Simulation summary

DFT (PBEsol) gives tetragonal Li2VSe2 (P-4m2) (spin polarisation off) a mean density of states in a window of roughly ±0.4 eV centred on EF of 1.112 states/eV per atom and a ΔE with respect to the FM-initialized state of 645.3 meV per V atom.
rev-vdW-DF2 predicts that orthorhombic BN (Fmm2) (-3.6% biaxial strain parallel to (010), zero out-of-plane strain) has an average nearest-neighbor distance ⟨dNN⟩ of 1.397 Å, a shortest N–neighbor distance in the first coordination shell of 1.397 Å and a d_max from N to its first coordination shell of 1.397 Å.
DFT (r2SCAN) gives tetragonal Sr2HfNbO6 (I4/m) (-1.5% (100) biaxial strain) a volume per atom of 13.1 A^3/atom.
optB88-vdW predicts that orthorhombic YScNi2Ga10 (Pmmm) has a mean density of states in a window of roughly ±0.4 eV centred on EF of 0.396 states/eV per atom.
HSE06@PBE predicts that rhombohedral ReNa2Cl6 (R-3) (fixed ReAg2Cl6 cell) has a maximum local spin moment of 2.209 Bohr magnetons.
DFT (PBEsol) gives orthorhombic ZrGeO4 (Cmmm) (3 GPa) a static k value of 23.4.
DFT (PBE) predicts that tetragonal Sr2AlNbO6 (P4/mmm) (fixed Sr2RuNbO6 cell) has an average nearest-neighbor distance ⟨dNN⟩ of 2.132 Å and an average Al-site bond length (6 nearest neighbors) of 2.013 Å.
vdW-DF predicts that tetragonal KI3 (I4/mmm) has a volume per atom of 45.1 A^3/atom.